{"compound": "Ru3AlSi2", "space_group": "P4/mmm", "method": "r2SCAN meta-GGA", "shear modulus [GPa]": 119, "Young's modulus [GPa]": 310}
{"compound": "orthorhombic Co2Pd", "space_group": "Pnma, orthorhombic", "method": "r2SCAN meta-GGA", "shear modulus [GPa]": 86, "Young's modulus [GPa]": 225}
{"compound": "CsAuSiS3", "space_group": "C2/m", "method": "r²SCAN+rVV10", "shear modulus [GPa]": 8, "Young's modulus [GPa]": 20}
{"compound": "orthorhombic CuBeGaSe3", "space_group": "C222_1, orthorhombic", "method": "r2SCAN meta-GGA", "shear modulus [GPa]": 38, "Young's modulus [GPa]": 98}
{"compound": "orthorhombic TiMo", "space_group": "Cmmm, orthorhombic", "method": "DFT (PBEsol)", "shear modulus [GPa]": 49, "Young's modulus [GPa]": 136}
{"compound": "cubic Mg4Rh7As6", "space_group": "Im-3m, cubic", "method": "r2SCAN meta-GGA", "shear modulus [GPa]": 70, "Young's modulus [GPa]": 182}
{"compound": "orthorhombic RbCu2TaTe4", "space_group": "Ama2, orthorhombic", "method": "r²SCAN+rVV10", "shear modulus [GPa]": 9, "Young's modulus [GPa]": 25}
{"compound": "rock salt LaSe", "method": "DFT (PBEsol)", "shear modulus [GPa]": 34, "Young's modulus [GPa]": 90}
{"compound": "hexagonal Ca3(BO3)P", "space_group": "P6_3/mmc, hexagonal", "method": "r²SCAN+rVV10", "shear modulus [GPa]": 50, "Young's modulus [GPa]": 123}
{"compound": "LiSn4S8", "space_group": "R-3m", "method": "r²SCAN+rVV10", "shear modulus [GPa]": 24, "Young's modulus [GPa]": 59}
{"compound": "orthorhombic Pd2Au", "space_group": "Immm, orthorhombic", "method": "r2SCAN meta-GGA", "shear modulus [GPa]": 39, "Young's modulus [GPa]": 110}
{"compound": "HfTeO5", "space_group": "C2/c", "method": "r2SCAN meta-GGA", "shear modulus [GPa]": 114, "Young's modulus [GPa]": 290}
{"compound": "orthorhombic Ba3Sn4Bi", "space_group": "Cmc2_1, orthorhombic", "method": "r²SCAN+rVV10", "shear modulus [GPa]": 19, "Young's modulus [GPa]": 48}
{"compound": "rhombohedral Np2NiIr3", "space_group": "R-3m, rhombohedral", "method": "r2SCAN meta-GGA", "shear modulus [GPa]": 79, "Young's modulus [GPa]": 209}
{"compound": "cubic Ni3Sn7", "space_group": "Im-3m, cubic", "method": "r2SCAN meta-GGA", "shear modulus [GPa]": 17, "Young's modulus [GPa]": 47}
{"compound": "cubic Ni7Pt", "space_group": "Fm-3m, cubic", "method": "r2SCAN meta-GGA", "shear modulus [GPa]": 98, "Young's modulus [GPa]": 255}